Calculated properties

zircon-type HfSiO4, nickel incorporated on the silicon sublattice by r²SCAN (remark: a lower state may be missing) → unpaired electrons (charge -3) 1, unpaired electrons (charge -4) 0.0, local moment on the Ni atom (charge -3, in its PAW sphere) 0.94 μB